Computed values

compound; case; theory; remark; diffusion barrier E_m along [001] [eV]; E_f + E_m, diffusion ∥ [001], stoichiometric, 300 °C [eV]; migration barrier perpendicular to [001] [eV]; sum of formation and migration energies for diffusion across [001], stoichiometric composition at 300 °C [eV]
Zr atom adsorbed on the Zr termination of CuAl2-type Zr2Si(110); without reconstruction, thermodynamically most stable termination; RPBE; "the same calculation in r2SCAN missed its lab check on pure metals' adatoms; this ideal face wouldn't be stable in equilibrium"; 0.90; 1.98; 0.90; 1.98